compound; symmetry; theory; result
NbMo₄SSe₉; Cm; r2SCAN; near-Fermi-level density of states (DOS, window half-width ≈ 0.4 eV) 0.341 states/eV per atom
MgIn₂Po₄; I4̄; HSE12; "calculated largest energy gap near the Fermi level 1.227 eV; calculated energy gap between occupied and unoccupied states 1.227 eV"